DFT results

formula  space group  functional  result
NbRu2Zn  Fm-3m, no. 225  DFT-PBEsol  V/N 14.3 A^3/atom
KNaNb2O6  Cm  DFT-PBEsol  me* 0.46 mₑ